Formula, Space group, Case, Theory, Result
orthorhombic W2MoO9, "Cmmm, #65", "(001) in-plane biaxial strain of +3%, no out-of-plane cell relaxation", GGA-PBEsol, "energy relative to the unstrained cell 35.02 meV/atom; mean in-plane stress, positive in tension 12.40 GPa"
orthorhombic Zn2SSe, "Pmn21, #31", +1.6% (010) biaxial strain, PBE+D3(BJ), "energy relative to the unstrained cell 3.981 meV/atom; mean in-plane stress, positive in tension 1.891 GPa"
rhombohedral scandium orthoaluminate, "R32, #155", -0.75% (10-10) biaxial strain, GGA-PBE, "energy relative to the unstrained cell 1.371 meV/atom; mean in-plane stress, positive in tension -2.681 GPa"
ErNi2Si2, I4/mmm, +3% biaxial strain in the (100) plane, CHGNet 0.3.0 (machine-learned potential), "energy relative to the unstrained cell 10.82 meV/atom; mean in-plane stress, positive in tension 3.703 GPa"
monoclinic Ge2ZrTiO8, "P2, #3", +1.5% (001) biaxial strain, rigid-ion Morse (force field), "energy relative to the unstrained cell 5.480 meV/atom; mean in-plane stress, positive in tension 5.029 GPa"
trigonal InGaAsSb, "P3m1, #156", +0.8% (10-10) biaxial strain, SevenNet-l3i5 (machine-learned potential), "energy relative to the unstrained cell 0.794 meV/atom; mean in-plane stress, positive in tension 0.524 GPa"
rhombohedral Mg2SnGeO6, "R3, #146", "ε_[1-100] = -0.8%, uniaxial", rigid-ion Morse (force field), "energy relative to the unstrained cell 0.557 meV/atom; uniaxial stress, positive in tension -2.100 GPa"
TaNbAsP, Imm2, +2.25% shear strain between [001] and [010], PET-OMat-S (machine-learned potential), energy relative to the unstrained cell 2.948 meV/atom; shear stress 2.467 GPa
Al3InN4, Cm, +0.75% uniaxial strain along [010], GGA-PBEsol, "energy relative to the unstrained cell 0.500 meV/atom; uniaxial stress, positive in tension 1.923 GPa"
Al4PAs2Sb, Pmm2, "+1% uniaxial strain along [001], other dimensions held", MACE-MPA-0 (machine-learned potential), "energy relative to the unstrained cell 0.799 meV/atom; uniaxial stress, positive in tension 1.063 GPa"
monoclinic NaSc2AuO4, "C2/m, #12", "ε = -2.4% along [100], all other strain components zero", GGA-PBE, "energy relative to the unstrained cell 8.167 meV/atom; uniaxial stress, positive in tension -7.456 GPa"
indium mononitride, -, +0.5% (11-20) biaxial strain, GFN1-xTB (tight binding), "energy relative to the unstrained cell 0.340 meV/atom; mean in-plane stress, positive in tension 0.621 GPa"
rhombohedral Pb5S4Se, "R-3m, #166", "ε_[1-100] = -0.8%, uniaxial", GGA-PBE, "energy relative to the unstrained cell 0.350 meV/atom; uniaxial stress, positive in tension -0.479 GPa"
TiPt3S6Se2, P3m1, "+2.4% biaxial strain in the (0001) plane, other dimensions held", PBE+D3(BJ), "energy relative to the unstrained cell 14.22 meV/atom; mean in-plane stress, positive in tension 5.049 GPa"
monoclinic NiCuAl2, "P2/m, #10", -0.5% (001) biaxial strain, PET-OMat-S (machine-learned potential), "energy relative to the unstrained cell 0.519 meV/atom; mean in-plane stress, positive in tension -1.304 GPa"
orthorhombic Ti2PtPdSi2, "Pmn21, #31", "ε_[001] = +2.4%, uniaxial", GGA-PBE, "energy relative to the unstrained cell 6.423 meV/atom; uniaxial stress, positive in tension 5.684 GPa"
Ti2WAl5, Pmm2, +2% biaxial strain in the (001) plane, EAM (force field), "energy relative to the unstrained cell 1.375 meV/atom; mean in-plane stress, positive in tension 0.512 GPa"
trigonal In2Ga3AlSb6, "P3m1, #156", +1% (0001) biaxial strain, rev-vdW-DF2, "energy relative to the unstrained cell 1.810 meV/atom; mean in-plane stress, positive in tension 0.948 GPa"
tetragonal Sr2RuNbO6, "P4/mmm, #123", +3% (001) biaxial strain, MACE-MPA-0 (machine-learned potential), "energy relative to the unstrained cell 19.35 meV/atom; mean in-plane stress, positive in tension 7.471 GPa"
rhombohedral CdHgSSe, "R3m, #160", "(0001) in-plane biaxial strain of -4.5%, no out-of-plane cell relaxation", vdW-DF-cx, "energy relative to the unstrained cell 50.98 meV/atom; mean in-plane stress, positive in tension -7.389 GPa"
orthorhombic Fe14CoNi, "Cmmm, #65", "(001) in-plane biaxial strain of +2%, no out-of-plane cell relaxation", SevenNet-0 (machine-learned potential), "energy relative to the unstrained cell 12.41 meV/atom; mean in-plane stress, positive in tension 8.395 GPa"
MgZnSe2, R3m, +1% uniaxial strain along [11-20], PET-OMat-S+D3(BJ) (machine-learned potential), "energy relative to the unstrained cell 0.444 meV/atom; uniaxial stress, positive in tension 0.574 GPa"
Mn2SiTeO7, Cm, -0.8% biaxial strain in the (001) plane, PET-OMat-S (machine-learned potential), "energy relative to the unstrained cell 0.828 meV/atom; mean in-plane stress, positive in tension -1.351 GPa"
monoclinic YSc7N8, "P2/m, #10", -3% (001) biaxial strain, GGA-PBEsol, "energy relative to the unstrained cell 33.27 meV/atom; mean in-plane stress, positive in tension -15.78 GPa"